Simulation summary

formula  symmetry  case  method  remark  result
cubic diamond (carbon)  -  substitutional yttrium (Y_C), defects of charge -1 at 1 × 10²⁰ cm⁻³, no scattering by free electrons or holes  PBEsol (partly with r2SCAN force constants) + T-matrix and Boltzmann transport  the same calculation in r2SCAN missed its lab check on dopants that give free carriers; from a small supercell, whose images affect the defect strongly  mode-averaged phonon scattering rate at 4 THz due solely to defect-induced mass disorder 2.9 ns⁻¹; mode-averaged phonon scattering rate at 6 THz due solely to defect-induced mass disorder 32 ns⁻¹; mode-averaged phonon scattering rate at 8 THz due solely to defect-induced mass disorder 480 ns⁻¹; mode-averaged phonon scattering rate at 12 THz due solely to defect-induced mass disorder 140 ns⁻¹; mode-averaged phonon scattering rate at 16 THz due solely to defect-induced mass disorder 65 ns⁻¹; mode-averaged phonon scattering rate at 24 THz due solely to defect-induced mass disorder 79 ns⁻¹
aluminum nitride  -  germanium dopant on an aluminum site (Ge_Al), defects of charge -1 at 1 × 10²⁰ cm⁻³, no scattering by free electrons or holes  PBEsol (partly with r2SCAN force constants) + T-matrix and Boltzmann transport  the same calculation in r2SCAN missed its lab check on dopants that give free carriers  mode-averaged phonon scattering rate at 2 THz due solely to defect-induced mass disorder 0.46 ns⁻¹; mode-averaged phonon scattering rate at 3 THz due solely to defect-induced mass disorder 3.2 ns⁻¹; mode-averaged phonon scattering rate at 4 THz due solely to defect-induced mass disorder 17 ns⁻¹; mode-averaged phonon scattering rate at 6 THz due solely to defect-induced mass disorder 150 ns⁻¹; mode-averaged phonon scattering rate at 8 THz due solely to defect-induced mass disorder 59 ns⁻¹; mode-averaged phonon scattering rate at 12 THz due solely to defect-induced mass disorder 50 ns⁻¹
sapphire (alumina)  -  hydrogen dopant on an oxygen site (H_O), defects of charge +1 at 1 × 10²⁰ cm⁻³, no scattering by free electrons or holes  HSE06 (partly with r2SCAN force constants) + T-matrix and Boltzmann transport  the same calculation in r2SCAN missed its lab check on dopants that give free carriers  mode-averaged phonon scattering rate at 2 THz due solely to defect-induced mass disorder 0.021 ns⁻¹; mode-averaged phonon scattering rate at 3 THz due solely to defect-induced mass disorder 0.098 ns⁻¹; mode-averaged phonon scattering rate at 4 THz due solely to defect-induced mass disorder 0.29 ns⁻¹; mode-averaged phonon scattering rate at 6 THz due solely to defect-induced mass disorder 1.2 ns⁻¹; mode-averaged phonon scattering rate at 8 THz due solely to defect-induced mass disorder 2.4 ns⁻¹; mode-averaged phonon scattering rate at 12 THz due solely to defect-induced mass disorder 12 ns⁻¹
silicon  -  substitutional manganese (Mn_Si), neutral charge state, spin moment 3 μB, defect density 1×10²⁰ cm⁻³  r2SCAN + T-matrix and Boltzmann transport  this method missed its lab check; leaves out scattering by the defect's spin or reorientation; rough, as its electronic state depends on the k-points; sensitive to a small gap between the defect's levels  mode-averaged phonon scattering rate at 1 THz due solely to defect-induced mass disorder 0.025 ns⁻¹; mode-averaged phonon scattering rate at 1.5 THz due solely to defect-induced mass disorder 0.15 ns⁻¹; mode-averaged phonon scattering rate at 2 THz due solely to defect-induced mass disorder 0.57 ns⁻¹; mode-averaged phonon scattering rate at 3 THz due solely to defect-induced mass disorder 7.3 ns⁻¹; mode-averaged phonon scattering rate at 4 THz due solely to defect-induced mass disorder 40 ns⁻¹; mode-averaged phonon scattering rate at 6 THz due solely to defect-induced mass disorder 23 ns⁻¹
monoclinic zirconia  -  magnesium dopant on a zirconium site (Mg_Zr), defects of charge -2 at 1 × 10²⁰ cm⁻³, no scattering by free electrons or holes  r2SCAN + T-matrix and Boltzmann transport  this method missed its lab check on dopants that give free carriers; the host's anharmonic force constants fit less well than usual  mode-averaged phonon scattering rate at 1.5 THz due solely to defect-induced mass disorder 0.25 ns⁻¹; mode-averaged phonon scattering rate at 2 THz due solely to defect-induced mass disorder 0.75 ns⁻¹; mode-averaged phonon scattering rate at 3 THz due solely to defect-induced mass disorder 4.1 ns⁻¹; mode-averaged phonon scattering rate at 4 THz due solely to defect-induced mass disorder 12 ns⁻¹; mode-averaged phonon scattering rate at 6 THz due solely to defect-induced mass disorder 55 ns⁻¹; mode-averaged phonon scattering rate at 8 THz due solely to defect-induced mass disorder 53 ns⁻¹
aluminum arsenide  -  oxygen dopant on an arsenic site (O_As), defect charge +1, O in a relaxed off-site position, scattering by free carriers excluded, 1e20 defects per cm³  PBEsol (partly with r2SCAN force constants) + T-matrix and Boltzmann transport  the same calculation in r2SCAN missed its lab check on dopants that give free carriers  mode-averaged phonon scattering rate at 0.5 THz due solely to defect-induced mass disorder 0.012 ns⁻¹; mode-averaged phonon scattering rate at 1 THz due solely to defect-induced mass disorder 0.20 ns⁻¹; mode-averaged phonon scattering rate at 1.5 THz due solely to defect-induced mass disorder 1.1 ns⁻¹; mode-averaged phonon scattering rate at 2 THz due solely to defect-induced mass disorder 4.3 ns⁻¹; mode-averaged phonon scattering rate at 3 THz due solely to defect-induced mass disorder 35 ns⁻¹; mode-averaged phonon scattering rate at 4 THz due solely to defect-induced mass disorder 83 ns⁻¹
rutile germanium dioxide  P4₂/mnm, #136  fluorine dopant on an oxygen site (F_O), defects of charge +1 at 1 × 10²⁰ cm⁻³, no scattering by free electrons or holes  r2SCAN + T-matrix and Boltzmann transport  this method missed its lab check on dopants that give free carriers  mode-averaged phonon scattering rate at 1.5 THz due solely to defect-induced mass disorder 0.00026 ns⁻¹; mode-averaged phonon scattering rate at 2 THz due solely to defect-induced mass disorder 0.00079 ns⁻¹; mode-averaged phonon scattering rate at 3 THz due solely to defect-induced mass disorder 0.0038 ns⁻¹; mode-averaged phonon scattering rate at 4 THz due solely to defect-induced mass disorder 0.011 ns⁻¹; mode-averaged phonon scattering rate at 6 THz due solely to defect-induced mass disorder 0.11 ns⁻¹; mode-averaged phonon scattering rate at 8 THz due solely to defect-induced mass disorder 0.83 ns⁻¹
4H-silicon carbide  -  vanadium dopant on a silicon site, 4H structure, k site of the Si sublattice, defect charge +1, 1e20 defects per cm³, phonon-carrier scattering excluded  r2SCAN + T-matrix and Boltzmann transport  this method missed its lab check on dopants that give free carriers  mode-averaged phonon scattering rate at 2 THz due solely to defect-induced mass disorder 0.050 ns⁻¹; mode-averaged phonon scattering rate at 3 THz due solely to defect-induced mass disorder 0.29 ns⁻¹; mode-averaged phonon scattering rate at 4 THz due solely to defect-induced mass disorder 1.1 ns⁻¹; mode-averaged phonon scattering rate at 6 THz due solely to defect-induced mass disorder 11 ns⁻¹; mode-averaged phonon scattering rate at 8 THz due solely to defect-induced mass disorder 77 ns⁻¹; mode-averaged phonon scattering rate at 12 THz due solely to defect-induced mass disorder 37 ns⁻¹
wurtzite BeO  P63mc  Mg on Be's site, neutral, 1e20 defects/cm³  PBEsol (partly with r2SCAN force constants) + T-matrix and Boltzmann transport  the same calculation in r2SCAN missed its lab check  mode-averaged phonon scattering rate at 3 THz due solely to defect-induced mass disorder 0.17 ns⁻¹; mode-averaged phonon scattering rate at 4 THz due solely to defect-induced mass disorder 0.61 ns⁻¹; mode-averaged phonon scattering rate at 6 THz due solely to defect-induced mass disorder 4.8 ns⁻¹; mode-averaged phonon scattering rate at 8 THz due solely to defect-induced mass disorder 31 ns⁻¹; mode-averaged phonon scattering rate at 12 THz due solely to defect-induced mass disorder 41 ns⁻¹; mode-averaged phonon scattering rate at 16 THz due solely to defect-induced mass disorder 65 ns⁻¹
zinc-blende GeSi  -  magnesium dopant on a silicon site (Mg_Si), ordered cell, defect charge -2, defect density 1e20 cm⁻³, scattering by free carriers not included  r2SCAN + T-matrix and Boltzmann transport  this method missed its lab check on dopants that give free carriers; the change in the bonds probably reaches beyond the atoms calculated; the real, disordered material conducts heat much less well  mode-averaged phonon scattering rate at 0.5 THz due solely to defect-induced mass disorder 2.6e-05 ns⁻¹; mode-averaged phonon scattering rate at 1 THz due solely to defect-induced mass disorder 0.00044 ns⁻¹; mode-averaged phonon scattering rate at 1.5 THz due solely to defect-induced mass disorder 0.0025 ns⁻¹; mode-averaged phonon scattering rate at 2 THz due solely to defect-induced mass disorder 0.010 ns⁻¹; mode-averaged phonon scattering rate at 3 THz due solely to defect-induced mass disorder 0.12 ns⁻¹; mode-averaged phonon scattering rate at 4 THz due solely to defect-induced mass disorder 0.15 ns⁻¹
zinc-blende boron phosphide  -  arsenic dopant on a boron site (As_B), N_defect = 1E+20 cm-3, zero defect charge  HSE06 (partly with r2SCAN force constants) + T-matrix and Boltzmann transport  the same calculation in r2SCAN missed its lab check; rough, as its electronic state depends on the k-points; the force constants are rough  mode-averaged phonon scattering rate at 1.5 THz due solely to defect-induced mass disorder 0.16 ns⁻¹; mode-averaged phonon scattering rate at 2 THz due solely to defect-induced mass disorder 0.57 ns⁻¹; mode-averaged phonon scattering rate at 3 THz due solely to defect-induced mass disorder 4.2 ns⁻¹; mode-averaged phonon scattering rate at 4 THz due solely to defect-induced mass disorder 26 ns⁻¹; mode-averaged phonon scattering rate at 6 THz due solely to defect-induced mass disorder 250 ns⁻¹; mode-averaged phonon scattering rate at 8 THz due solely to defect-induced mass disorder 84 ns⁻¹
magnesium oxide  -  bismuth dopant on a magnesium site (Bi_Mg), defects of charge +1 at 1 × 10²⁰ cm⁻³, no scattering by free electrons or holes  HSE06 (partly with r2SCAN force constants) + T-matrix and Boltzmann transport  the same calculation in r2SCAN missed its lab check on dopants that give free carriers  mode-averaged phonon scattering rate at 2 THz due solely to defect-induced mass disorder 16 ns⁻¹; mode-averaged phonon scattering rate at 3 THz due solely to defect-induced mass disorder 710 ns⁻¹; mode-averaged phonon scattering rate at 4 THz due solely to defect-induced mass disorder 140 ns⁻¹; mode-averaged phonon scattering rate at 6 THz due solely to defect-induced mass disorder 44 ns⁻¹; mode-averaged phonon scattering rate at 8 THz due solely to defect-induced mass disorder 26 ns⁻¹; mode-averaged phonon scattering rate at 12 THz due solely to defect-induced mass disorder 22 ns⁻¹